Calculated properties

- Pb$_{4}$GeSe$_{3}$Te$_{2}$ [R$\bar{3}$m], at the lattice parameters of Pb$_{4}$SnSe$_{3}$Te$_{2}$: HSE06 hybrid DFT (remark: doubtful) hole mass (harmonic mean over directions) 0.137 m_e
- NiCo$_{3}$Al$_{4}$ [P4/mmm]: r2SCAN+rVV10 volume 11 Å³/atom
- hexagonal gadolinium sesquioxide [P$\bar{3}$m1], +1.5% (10$\bar{1}$0) biaxial strain: SOGGA11 largest spin moment on one atom 6.780 μB, energy relative to the unstrained cell 1.157 meV/atom, mean in-plane stress, positive in tension 1.169 GPa
- LaAgO [P4/nmm]: DFT (PBEsol) formation energy -2.0 eV/atom